Simulation summary

crystal  symmetry  case  method  remark  result
pristine tungsten (110) substrate  -  surface W atom (bonded to 10 W, and to C and O of the adsorbate; 0.1 Å above the adsorbate-free surface's top heavy atom; one of 6 alike) beside the adsorbed product of the step CCTBA → CO* + C11H10Co2O5* (CCTBA dissociates at its Co-C bond), coverage 0.88 per nm²  r2SCAN ΔSCF on r2SCAN+rVV10 geometries  its lab check passed, but had no case like this; the product may have lower forms  W 4f7/2 core-level binding energy (CLBE, Fermi-level reference, aligned to one measured peak) 31.32 eV; W 4f7/2 binding energy shift relative to the substrate peak -0.07 eV; W 4f7/2 CLS in the initial-state approximation, relative to the substrate peak 0.06 eV; relaxation contribution to the W 4f7/2 chemical shift with respect to the substrate peak -0.13 eV
hydroxylated monoclinic HfO2(-111), with 2.3 terminal OH and 2.3 bridging OH per nm², then modified (OH replaced by Cl: 3.1 per nm²)  -  recoil ejection of HfCl2 from the surface, kick along the outward normal to the group HfCl2 as a whole with ligands that it shared with its neighbours, which has 5 Hf-O and 3 Cl-Hf bonds to the surface and whose Hf lies 1.83 Å below the highest atom, 1.31 nm² cell at 0 K  HSE06 on r2SCAN geometries  not checked against measurements  frozen-geometry removal energy E_rem of neutral HfCl₂ 19.68 eV
a-InZnO (In:Zn = 5:1)  -  O atom (bonded to 4 In; 2.97 Å from the defect) at an O vacancy holding one H (charge +1; as H on metal; the missing O was bonded to 3 In and 1 Zn; nearest metals In at 1.8 Å, In at 2.0 Å, Zn at 2.2 Å, In at 2.4 Å and In at 3.4 Å)  HSE06 on r2SCAN geometries  such values missed their lab check; a learned potential made the glass; includes a lasting rearrangement of the glass  ¹⁷O quadrupolar coupling constant C_Q -2.94 MHz
originally bare (0001) face of alpha-Al₂O₃ after uptake of 7.3 HBr molecules per square nanometer  -  reaction HBr(g) → HBr(surface, split or whole), 1.37 nm² cell  rev-vdW-DF2//r2SCAN+rVV10  not checked against measurements; a rebuilt layer, which a real surface needn't reach  average ΔE of reaction over the coverage range from 5.1 per nm² to the present coverage -0.28 eV
hydrogen-terminated germanium (111) with one hydrogen atom on every surface atom  -  band of the symmetric C-H stretch of CH3 bonded to N (6 modes per cell) at the reacting site after the step Ge-H* + Hf(NMe2)4 → Ge-Hf(NMe2)3* + HNMe2, 1.2 nm² cell  DFT (PBEsol)  the product may have lower forms  mean harmonic wavenumber weighted by IR intensity 2880 cm-1
WSi₂ (tungsten disilicide)  No. 139  niobium diffusion by exchange with a vacancy, on W's site, paired with a vacancy of W, rich limits set by the pure elements or spontaneous vacancies, ignoring other compounds  optB86b-vdW on r2SCAN geometries  the same calculation in r2SCAN missed its lab check; may not be converged with the cell's size; a structure wasn't relaxed in its final electronic state; an upper bound; diffusion in real samples may be far faster  Q with thermal equilibrium vacancies (W-rich limit) 9.49 eV; Q with thermal equilibrium vacancies (Si-rich limit) 8.56 eV
SnS-type monolayer SnSiS₂ with Si and S in the upper half and Sn and S in the lower half  -  in a form with the polar displacement along the diagonal, on its own relaxed lattice  DFT-LDA  not checked against measurements; the gap closes away from the polar form, so it's sensitive to the k-mesh  energy difference ΔE relative to the polar phase 55.32 meV per 4-atom cell
alpha-cristobalite SiO₂ (101) surface carrying 4.9 × 10¹⁴ single silanols/cm²  -  gain peak (mostly the symmetric C-H stretch of CH3 bonded to C) in the infrared difference spectrum (after less before, reacting groups only, field normal to the surface, 20 cm-1 line width) of the step O-H* + Hf(NEt2)4 → O-Hf(NEt2)3* + HNEt2, 1.6 nm² cell  r2SCAN+rVV10  not checked against measurements; the product may have lower forms  IR band strength gained per cell, quoted for a single line with the same peak height 37 km/mol
a-InGaO (In:Ga = 1:2)  -  Ga atom (neighbours O at 1.85, 1.87 and 1.88 Å; H at 1.60 Å; nearest metal Ga at 3.06 Å; 1.6 Å from the defect) at an O vacancy holding one H (charge +1; as H on metal; the missing O was bonded to 1 In and 2 Ga; nearest metals Ga at 1.8 Å, Ga at 1.9 Å, In at 2.1 Å, Ga at 3.0 Å and Ga at 3.3 Å)  LAK on r2SCAN geometries  such values missed their lab check; a learned potential made the glass  ⁷¹Ga quadrupolar coupling constant C_Q 16.3 MHz; asymmetry parameter of the nuclear quadrupole interaction 0.56
VN (vanadium nitride)  No. 225  in tension along [110], other stresses relaxed  r2SCAN meta-GGA  in r2SCAN the structure is unstable, or nearly so, even before it's strained  separation of the vanadium–nitrogen neighbours most extended by the load at 27.5% applied tensile strain 2.284 angstrom; separation of the vanadium–nitrogen neighbours most extended by the load at 30% applied tensile strain 2.314 angstrom; separation of the vanadium–nitrogen neighbours most extended by the load at 32.5% applied tensile strain 2.345 angstrom; separation of the vanadium–nitrogen neighbours most extended by the load at 35% applied tensile strain 2.376 angstrom; separation of the vanadium–nitrogen neighbours most extended by the load at 37.5% applied tensile strain 2.407 angstrom; separation of the vanadium–nitrogen neighbours most extended by the load at 40% applied tensile strain 2.439 angstrom
Al₂O₃/Ga-terminated GaAs(001)  -  As atom (bonded to 3 Ga at 2.37 to 2.46 Å and 1 Mg at 2.50 Å; bonded to the added Mg; 2.2 Å into the GaAs from the interface) at a Ga dangling bond (backed by two As and one O) with Mg in place of the Ga (charge 0; at the interface) in a stack  HSE06 ΔSCF  atoms' shifts narrowly missed their lab check; one small model of the interface; includes a wider rearrangement of the stack; atoms move off their sites; the defect has rebonded away from its first site  As 3d BE shift vs. the same atom without the defect -0.29 eV
polar orthorhombic (Pca21) HfO2 with N on 3.12% of the anion sites and F on 3.12% of the anion sites  -  stress-free, Hf32O60N2F2 cell, lowest unconstrained path found for polarization reversal in 32 formula units  r2SCAN+rVV10  not checked against measurements  polarisation switching barrier 62.8 meV per formula unit
zinc-blende ZnS  -  phosphorus dopant on a sulfur site, net spin 1 μB at charge +2 and 0 μB at charge +1  HISS  one charge is never the lowest (negative U); such values missed their lab check  luminescence band width at 0 K for capture of an electron by the defect with charge +2 0.28 eV
chlorine-terminated silicon (111) with one Si-Cl bond per top-layer atom  -  etch step (*Si)3SiCl + H2O(g) → (*Si)2SiCl(OH) + *SiH (H2O breaking the Si-Si back bond), 1.15 nm² cell  r2SCAN+rVV10  -  change in outward dipole moment per cell from the initial surface to the adsorbed products 0.12 e Å
single Cr atom adsorbed on Au(100)  -  -  transition-state theory on r2SCAN+rVV10  this method missed its lab check on barriers  surface-diffusion hop rate per path, lowest-barrier direction, 25 °C 9.2 s⁻¹; surface-diffusion hop rate per path, lowest-barrier direction, 100 °C 2000 s⁻¹; surface-diffusion hop rate per path, lowest-barrier direction, 250 °C 940000 s⁻¹; surface-diffusion hop rate per path, lowest-barrier direction, 400 °C 2.8e+07 s⁻¹
interstitial C near the nitrided SiO₂/4H-SiC(112̄0) interface  -  5.3 Å into the amorphous SiO2 from interface 2, bonded to 1 O + 1 Si at charge +2, bonded to 1 O + 2 Si at charge -1  r2SCAN meta-GGA  one site in one model; shallow levels aren't counted; includes a wider rearrangement of the stack  stable net charge throughout the forbidden gap of the 4H polytype of SiC 0.00 e
zinc-blende Ge₀.₅Si₀.₅  No. 216  sulfur dopant on a germanium site, ordered model, neutral  HSE06 (partly with r2SCAN force constants) + T-matrix  not checked against measurements; rough, as its electronic state depends on the k-points; the real, disordered material conducts heat much less well; rough, as a distortion around the defect is nearly unstable; the force constants are rough  lowest resonant phonon-scattering frequency, sharp or broad, from the scattering phase shifts 1.4 THz
(2×1)-reconstructed diamond(100) surface, each dimer carbon bonded to a single H  -  etch step (*C)2(*CH)CH + H2O(g) → (*C)2CH(OH) + *CH2 (H2O breaking the C-C dimer bond), 1.01 nm² cell  transition-state theory on r2SCAN+rVV10  this method missed its lab check on barriers; the saddle may be that of another motion  log10(r/s⁻¹) for barrier crossing per vacant site from the gas at 1 Torr and 25 °C -51.3; log10(r/s⁻¹) for barrier crossing per vacant site from the gas at 1 Torr and 250 °C -27.5; log10(r/s⁻¹) for barrier crossing per vacant site from the gas at 1 Torr and 600 °C -14.6; log10 of the forward rate constant (s⁻¹) at 25 °C, starting from the adsorbed reactant -45.4
Al at the coincidence interface of Ir(111) with β-Si3N4(0001)  -  one solute atom per 1.60 nm², matched at 25:3 surface cells, rotated by 30°, Si3N4 strained by 3.2% and 3.2%  RPBE  the same calculation in r2SCAN missed its lab check; an idealized interface, with no sites tried inside the Si3N4; the fracture surfaces are metastable; includes a transfer of charge that parted faces wouldn't have  effect of solute on work of separation, per solute atom, Rice-Wang (positive = cohesion-enhancing, negative = embrittling), Si₃N₄-side fracture surface carrying the solute 1.27 eV
β-Si3N4(0001) with 6.0 NH2 and 6.0 NH per nm², after adsorbing 4.0 HF per nm²  -  removal of one surface atom as SiF4(g), 1.50 nm² cell  RPBE//r2SCAN+rVV10  not checked against measurements; an upper bound  energy cost of removal at the easiest site found, with any ligands abstracted from the surface 4.00 eV
ZrSi₂ (zirconium disilicide)  No. 63  indium dopant on a silicon site, the lowest of the inequivalent sites  PBEsol on r2SCAN geometries  not checked against measurements  dissolution energy of In with elemental bulk In and Si as reference states 0.78 eV
gas-phase proton-transfer reaction In(CH₃O)₂(CH₃) + CH₃OH → In(CH₃O)₃ + CH₄  -  -  ωB97M-V//ωB97X-D3(BJ)  -  enthalpy change of the reaction at 298 K -20.9 kJ mol⁻¹; reaction free energy ΔG at 100 °C and 1 bar -8.7 kJ mol⁻¹; reaction free energy ΔG at 200 °C and 1 bar -4.7 kJ mol⁻¹; reaction free energy ΔG at 300 °C and 1 bar -0.5 kJ mol⁻¹; reaction free energy ΔG at 400 °C and 1 bar 3.9 kJ mol⁻¹
reaction Rh(CH2CHCHCH2)(Cp)* → Rh(cyclo[CCHCHCHCH])(CH2CHCHCH2)* + H* on Rh(111) precovered with 7.6 CO per nm²  -  1.57 nm² cell  harmonic transition-state theory on optB88-vdW//rev-vdW-DF2  the same calculation in rev-vdW-DF2 missed its lab check on clean surfaces' barriers; the barrier may be too low, as DFT didn't follow the whole path; may be too fast, as any rise to the separated fragments isn't counted  log10 of the reactive sticking coefficient at 300 °C, neglecting site blocking by the layer 0.0
an SnS-type monolayer of Si2STe (Si and S above, Si and Te below)  -  lowest form kept from a search in a 2×2 cell, on the polar form's lattice, space group P1  r2SCAN+rVV10  not checked against measurements; the gap closes away from the polar form, so it's sensitive to the k-mesh; only roughly relaxed, and may have returned to the polar or another known form  energy difference ΔE relative to the polar phase -851.00 meV per 4-atom cell
decomposition of CoH(PF₃)₄* to Co(PF₃)₄* + H* over Co/Si-terminated CoSi(100) in the presence of coadsorbed CH₃ (5.1 nm⁻²)  -  1.56 nm² cell  RPBE//rev-vdW-DF2  the barrier may be too high, as the path starts above the reactants' lowest state; the clean surface's value is doubtful  E_TS(covered) − E_TS(clean), both relative to the gas phase 1.20 eV
H at an interstitial site in a-InGaZnO₄  -  charge +1, as a hydroxyl whose O is bonded to In at 2.10 Å, In at 2.14 Å, with the next O 1.65 Å from H  r2SCAN meta-GGA  a learned potential made the glass; this method's wavenumbers just missed their lab check  O-H stretching mode frequency (harmonic) 3087 cm-1; bond length d(O-H) 0.995 angstrom; Bader charge of H 0.62 e
an extra Ca atom in amorphous TiO2  -  charge +2, mean over cells  DD-PBE0 on r2SCAN geometries  not checked against measurements; a learned potential made the glass; a lower path may be missing  ΔE‡ for 10 Å migration from the lowest-energy site 2.86 eV
the reaction CH3OH* → CH2OH* + H* on Ru(0001) precovered with 11.8 F per nm²  -  1.02 nm² cell  RPBE//rev-vdW-DF2  not checked against measurements; the layer rearranges into a higher form than its reference, and a lower one may exist  reaction energy at infinite separation of the adsorbed species 1.56 eV
H_i close to the Ge(001)–GeO₂ boundary  -  0.3 Å into the amorphous GeO2 from interface 2, bonded to 1 O at charge +1, bonded to 1 Ge at charge -1  HSE06 hybrid DFT  one site in one model; one charge is only metastable; its rebonding leaves an atom further out short of a bond; this method missed its lab check  defect level (+1/-1) above E_V of a-GeO₂ 4.15 eV; conduction band minimum of amorphous GeO₂ minus the (+1/-1) charge transition level 1.04 eV
the aqueous oxidation of the Ge-Si bond of Ge(SiH3)(OH)F-SiH3 (a cluster model of SiGe) by H2O2  -  3 further explicit waters, etchant at 1 mol/L, multistep oxidation  r2SCAN-D4/SMD//B3LYP-D4  this method missed its lab check; rough, as its top isn't a saddle; ωB97M-V's barriers for Ge and SiGe are far above those from measured etch rates  ΔG‡ at 25 °C (maximum rise in G from the reactants or any prior minimum) 58.3 kJ mol⁻¹; log10 k (Eyring, per bond, k in s⁻¹, 25 °C, 1 M etchant) 2.6
a-In-Sn-O (In:Sn = 5:1) containing an H_i defect  -  mean over sites  DD-PBE0  a learned potential made the glass; not checked against measurements; in r2SCAN it would probably ionise first at most sites; a larger cell would probably lower r2SCAN's barrier at some sites  lowest saddle-point energy relative to the initial site for one H hop between metals, q = -1 0.83 eV
bilayer of H-WSeTe (Se-W-Te from the bottom) in AbA CaC stacking  -  sites lettered from the bottom, anions in capitals  r2SCAN+rVV10  -  van der Waals gap (distance between facing atomic planes) 3.456 angstrom; ω_shear (rigid layers) 12.1 cm-1; interlayer breathing mode of rigid layers 22.8 cm-1